Computed values

compound; symmetry; functional; remark; result
cubic perovskite rubidium magnesium fluoride; -; GGA-PBEsol; -; "Poisson's ratio (Hill average) 0.237; longitudinal speed of sound in a polycrystal 5.750 km/s; transverse speed of sound in a polycrystal 3.377 km/s; elastic Debye temperature 469.0 K"
GaAlNP; P3m1; DFT-LDA; doubtful; "shear modulus (Hill average) 56.63 GPa; Young's modulus (Hill average) 145.3 GPa; elastic constant C11 174.5 GPa; elastic constant C12 77.19 GPa; elastic constant C13 59.72 GPa; elastic constant C33 272.9 GPa"